{"compound": "AuSr₂", "space_group": "I4/mcm", "method": "PET-MAD-S 1.6 (machine-learned potential)", "ΔE_f [eV/atom]": -0.55}
{"compound": "ZnNi₄Yb", "space_group": "F4̄3m", "method": "HSE06", "remark": "doubtful", "ΔE_f [eV/atom]": -0.13}
{"compound": "ordered InSn₀.₇₅Ge₀.₂₅Bi", "space_group": "Cm", "method": "PBEsol", "ΔE_f [eV/atom]": 0.06}
{"compound": "Y2Rh", "space_group": "Fm-3m", "method": "TM", "ΔE_f [eV/atom]": -0.41}
{"compound": "SnCu₂MgTe₃Se", "space_group": "Cm", "method": "r²SCAN", "ΔE_f [eV/atom]": -0.43}
{"compound": "GaTi₂O", "space_group": "R3m", "method": "LDA", "ΔE_f [eV/atom]": -1.74}
{"compound": "Ga₂Cu₄Y", "space_group": "I4/mmm", "method": "WC", "remark": "doubtful: it includes the strain energy of another functional's geometry", "ΔE_f [eV/atom]": -0.28}
{"compound": "PbBaTe₂", "space_group": "R3̄m", "method": "MS1", "ΔE_f [eV/atom]": -1.12}
{"compound": "AgAu4Sn", "space_group": "F-43m", "method": "LDA", "ΔE_f [eV/atom]": 0.07}
{"compound": "Zn₂AuMg", "space_group": "P4/mmm", "method": "LDA+SOC", "ΔE_f [eV/atom]": -0.27}
{"compound": "SnInRbBr₆", "space_group": "P312", "method": "LDA", "remark": "doubtful: it includes the strain energy of another functional's geometry", "ΔE_f [eV/atom]": -1.26}
{"compound": "EuMn2Bi2", "space_group": "P-3m1", "method": "PBEsol", "remark": "not the ground state", "ΔE_f [eV/atom]": 0.09}
{"compound": "Rh₃Sc₃Ge₂Si", "space_group": "P6̄2m", "method": "MACE-MPA-0 (machine-learned potential)", "ΔE_f [eV/atom]": -1.08}
{"compound": "BaSr₃AsBiO", "space_group": "I4mm", "method": "r2SCAN+D3(BJ)-ATM", "ΔE_f [eV/atom]": -1.82}
{"compound": "HfZrCN", "space_group": "I41md", "method": "optB88-vdW", "ΔE_f [eV/atom]": -1.58}
{"compound": "Sc₂As", "space_group": "P4/nmm", "method": "r²SCAN", "ΔE_f [eV/atom]": -1.13}
{"compound": "zinc-blende Si₀.₅Ge₀.₅", "method": "HSE06", "remark": "doubtful: it includes the strain energy of another functional's geometry", "ΔE_f [eV/atom]": 0.02}
{"compound": "AgBaN₂", "space_group": "P4/mmm", "method": "HSE06", "remark": "doubtful: it includes the strain energy of another functional's geometry", "ΔE_f [eV/atom]": 0.98}
{"compound": "sodium cyanide", "space_group": "Cc", "method": "LDA", "remark": "doubtful: it includes the strain energy of another functional's geometry", "ΔE_f [eV/atom]": -0.16, "experimental value": "NaCN (Fm-3m): formation enthalpy -89.79 kJ/mol (298 K)"}
{"compound": "KRhSe2", "space_group": "P-3m1", "method": "HSE06", "ΔE_f [eV/atom]": -0.93}
{"compound": "Ti4NbMo3C4", "space_group": "R3m", "method": "vdW-DF-C09", "remark": "doubtful: it includes the strain energy of another functional's geometry", "ΔE_f [eV/atom]": -0.49}
{"compound": "AgCuMg₂Cs₂Se₄", "space_group": "C2/m", "method": "PET-OMat-S (machine-learned potential)", "ΔE_f [eV/atom]": -0.97}
{"compound": "Ag₂BeGeSe₄", "space_group": "I4̄", "method": "AM05", "ΔE_f [eV/atom]": -0.32}
{"compound": "Sn₂CaSe₃", "space_group": "P3̄m1", "method": "PET-OMAD-S (machine-learned potential)", "ΔE_f [eV/atom]": -0.95}